formula, symmetry, system, method, density of states within about 0.2 eV of the Fermi level [states/eV per atom], spin polarisation near the Fermi level [%], largest spin moment on one atom [μB]
CoMnS₃, "P2₁/m, no. 11", "(100)-oriented surface, slab thickness = 11.3 Å", WC, 0.559, 6.17, 2.878